Simulation summary

crystal	space group	method	result
ScAlSn	Cmcm	r²SCAN	unscreened plasma energy of free electrons 4.07 eV; least unscreened plasma energy over polarisations 3.75 eV; lowest plasmon 14.63 eV; sunlight absorbed by an opaque piece 42 %; daylight through a 10 nm film 21 %; width of hyperbolic range 0.00 eV
Au$_{6}$GeBi$_{2}$	P-3m1	r²SCAN	unscreened plasma energy of free electrons 5.42 eV; least unscreened plasma energy over polarisations 5.29 eV; lowest plasmon 11.10 eV; plasmonic quality −ε1/ε2 at 633 nm 0.32; sunlight absorbed by an opaque piece 32 %; daylight through a 10 nm film 16 %
Ti$_{2}$V$_{2}$C$_{3}$	C2/m	r²SCAN	unscreened plasma energy of free electrons 3.42 eV; least unscreened plasma energy over polarisations 2.68 eV; lowest plasmon 12.53 eV; sunlight absorbed by an opaque piece 47 %; daylight through a 10 nm film 27 %; width of hyperbolic range 0.00 eV
HfAu$_{4}$Al$_{2}$	R-3m	r²SCAN	unscreened plasma energy of free electrons 5.49 eV; least unscreened plasma energy over polarisations 4.93 eV; lowest plasmon 12.44 eV; plasmonic quality −ε1/ε2 at 633 nm 0.73; sunlight absorbed by an opaque piece 32 %; daylight through a 10 nm film 34 %
La2PdAu3Ga4	P-4m2	r²SCAN	unscreened plasma energy of free electrons 4.22 eV; least unscreened plasma energy over polarisations 2.17 eV; lowest plasmon 12.74 eV; plasmonic quality −ε1/ε2 at 633 nm 0.33; sunlight absorbed by an opaque piece 37 %; daylight through a 10 nm film 31 %
Sr$_{2}$RhZn$_{2}$	C2/m	r²SCAN	unscreened plasma energy of free electrons 2.93 eV; least unscreened plasma energy over polarisations 2.22 eV; lowest plasmon 10.58 eV; plasmonic quality −ε1/ε2 at 633 nm 0.26; sunlight absorbed by an opaque piece 41 %; daylight through a 10 nm film 32 %
Y$_{2}$ScIrGa$_{3}$Ge$_{2}$	Amm2	r²SCAN	unscreened plasma energy of free electrons 2.86 eV; least unscreened plasma energy over polarisations 2.66 eV; lowest plasmon 15.39 eV; sunlight absorbed by an opaque piece 51 %; daylight through a 10 nm film 20 %; width of hyperbolic range 0.00 eV
Ca$_{2}$RuGe$_{2}$	C2/m	r²SCAN	unscreened plasma energy of free electrons 2.63 eV; least unscreened plasma energy over polarisations 1.97 eV; lowest plasmon 15.01 eV; sunlight absorbed by an opaque piece 53 %; daylight through a 10 nm film 34 %; width of hyperbolic range 0.00 eV
Sc$_{2}$MgAg$_{6}$	C2/m	r²SCAN	unscreened plasma energy of free electrons 4.01 eV; least unscreened plasma energy over polarisations 3.50 eV; lowest plasmon 9.84 eV; plasmonic quality −ε1/ε2 at 633 nm 0.13; sunlight absorbed by an opaque piece 42 %; daylight through a 10 nm film 31 %
InZr$_{4}$Te$_{8}$	R-3m	r2SCAN+rVV10	unscreened plasma energy of free electrons 2.01 eV; least unscreened plasma energy over polarisations 0.84 eV; lowest plasmon 16.20 eV; sunlight absorbed by an opaque piece 61 %; daylight through a 10 nm film 52 %; width of hyperbolic range 0.00 eV
CaRu$_{2}$Al$_{10}$	Cmcm	r²SCAN	unscreened plasma energy of free electrons 2.48 eV; least unscreened plasma energy over polarisations 2.21 eV; lowest plasmon 16.97 eV; sunlight absorbed by an opaque piece 44 %; daylight through a 10 nm film 13 %; width of hyperbolic range 0.00 eV
Sc2SnGe	P21/m	r²SCAN	unscreened plasma energy of free electrons 3.60 eV; least unscreened plasma energy over polarisations 2.04 eV; lowest plasmon 15.09 eV; sunlight absorbed by an opaque piece 51 %; daylight through a 10 nm film 29 %; width of hyperbolic range 0.00 eV
LaRh$_{3}$Bi	Imma	r²SCAN	unscreened plasma energy of free electrons 3.53 eV; least unscreened plasma energy over polarisations 3.06 eV; lowest plasmon 11.90 eV; plasmonic quality −ε1/ε2 at 633 nm 0.21; sunlight absorbed by an opaque piece 40 %; daylight through a 10 nm film 24 %
Mg$_{2}$NiGa$_{8}$	P4/mmm	r²SCAN	unscreened plasma energy of free electrons 7.39 eV; least unscreened plasma energy over polarisations 6.59 eV; lowest plasmon 14.04 eV; plasmonic quality −ε1/ε2 at 633 nm 1.1; sunlight absorbed by an opaque piece 18 %; daylight through a 10 nm film 11 %
Y6Ge3Se2S	C2/m	r²SCAN	unscreened plasma energy of free electrons 2.09 eV; least unscreened plasma energy over polarisations 1.87 eV; lowest plasmon 15.74 eV; sunlight absorbed by an opaque piece 62 %; daylight through a 10 nm film 44 %; width of hyperbolic range 0.00 eV
Pb$_{2}$MgReO$_{6}$	Fm-3m	r²SCAN	unscreened plasma energy of free electrons 2.34 eV; lowest plasmon 0.92 eV; width of clear window above plasmon 1.95 eV; sunlight absorbed by an opaque piece 76 %; daylight through a 10 nm film 87 %; mean interband ε2 from 800 to 2500 nm 0.03
La4RuCl5	C2/m	r2SCAN+rVV10	unscreened plasma energy of free electrons 1.11 eV; least unscreened plasma energy over polarisations 0.26 eV; lowest plasmon 10.97 eV; sunlight absorbed by an opaque piece 75 %; daylight through a 10 nm film 66 %; width of hyperbolic range 0.10 eV
Mg$_{2}$Ni$_{2}$AgZn$_{5}$	P4/mbm	r²SCAN	unscreened plasma energy of free electrons 5.39 eV; least unscreened plasma energy over polarisations 5.06 eV; lowest plasmon 12.55 eV; plasmonic quality −ε1/ε2 at 633 nm 0.68; sunlight absorbed by an opaque piece 28 %; daylight through a 10 nm film 26 %
BaPd$_{2}$Ga	P6$_{3}$/mmc	r²SCAN	unscreened plasma energy of free electrons 4.52 eV; least unscreened plasma energy over polarisations 1.74 eV; lowest plasmon 9.62 eV; plasmonic quality −ε1/ε2 at 633 nm 0.41; sunlight absorbed by an opaque piece 39 %; daylight through a 10 nm film 46 %
Sc3Co2Cu	P4/mmm	r²SCAN	unscreened plasma energy of free electrons 4.72 eV; least unscreened plasma energy over polarisations 4.42 eV; lowest plasmon 13.56 eV; sunlight absorbed by an opaque piece 48 %; daylight through a 10 nm film 32 %; width of hyperbolic range 0.00 eV
Ti3NbMn2	P4/mmm	r²SCAN	unscreened plasma energy of free electrons 4.94 eV; least unscreened plasma energy over polarisations 3.35 eV; lowest plasmon 10.07 eV; sunlight absorbed by an opaque piece 40 %; daylight through a 10 nm film 20 %; width of hyperbolic range 0.00 eV
La2Zn6Ga3	P-62m	r²SCAN	unscreened plasma energy of free electrons 3.30 eV; least unscreened plasma energy over polarisations 2.91 eV; lowest plasmon 13.15 eV; sunlight absorbed by an opaque piece 41 %; daylight through a 10 nm film 18 %; width of hyperbolic range 0.00 eV
Ni$_{3}$AuZn$_{2}$	P4/mmm	r²SCAN	unscreened plasma energy of free electrons 5.41 eV; least unscreened plasma energy over polarisations 5.27 eV; lowest plasmon 11.97 eV; plasmonic quality −ε1/ε2 at 633 nm 0.59; sunlight absorbed by an opaque piece 36 %; daylight through a 10 nm film 34 %
Sr2NiCu3As4	P-4m2	r²SCAN	unscreened plasma energy of free electrons 4.42 eV; least unscreened plasma energy over polarisations 2.65 eV; lowest plasmon 2.24 eV; width of clear window above plasmon 0.00 eV; plasmonic quality −ε1/ε2 at 633 nm 0.33; sunlight absorbed by an opaque piece 44 %